Computed values

When tetravanadium heptoxide (V4O7) (P-1) is calculated with r²SCAN+D3, the spin magnetic moment μS on the vanadium atom is 1.28 Bohr magnetons. We ran PBE+D3 on BaV6O11 (P63/mmc) and found that its spin magnetic moment μS on the vanadium atom is 1.16 Bohr magnetons.